First-principles data

beta-Si$_{3}$N$_{4}$, defect pair of the Si vacancy and a P atom occupying a Si lattice site ($\mathrm{V_{Si}}$–$\mathrm{P_{Si}}$), charge -3, atom: N with 1 P at 1.50 Å and 1 Si at 1.64 Å, 1.5 Å from the defect
functional: PBEsol ΔSCF on r²SCAN geometries
remark: such values missed their lab check
ΔE$_{B}$(N 1s) relative to the same site in the perfect lattice: -2.53 eV
ΔE$_{B}$(N 1s) relative to the perfect-crystal N site average: -2.82 eV